Simulation summary

Compound	System	Functional	Remark	Result
the gas-phase oxidative addition RhCl(CO) + HI → RhHClI(CO)	-	transition-state theory with Eckart tunneling on ωB97M-V//ωB97X-D3(BJ)	this method missed its lab check on rates; needs a change of spin, so may be far slower; overstated, as the saddle lies below the reactants; may be far slower at low pressure	log10(k∞/cm³ molecule⁻¹ s⁻¹) at 100 °C on the singlet surface -9.6; log10(k∞/cm³ molecule⁻¹ s⁻¹) at 200 °C on the singlet surface -9.8; log10(k∞/cm³ molecule⁻¹ s⁻¹) at 300 °C on the singlet surface -10.1; log10(k∞/cm³ molecule⁻¹ s⁻¹) at 400 °C on the singlet surface -10.3
H-passivated 4H-SiC(0001) with one H per top-layer Si atom	band of the symmetric Si-C stretch of CH3 bonded to Si (one mode per cell) at the reacting site after the step Si-H* + SiMe3(NMe2) → Si-SiMe3* + HNMe2, 1.0 nm² cell	r²SCAN+rVV10	the product may have lower forms	harmonic vibrational frequency 642 cm-1; vibrational wavenumber in the harmonic approximation with hydrogen exchanged for deuterium 582 cm-1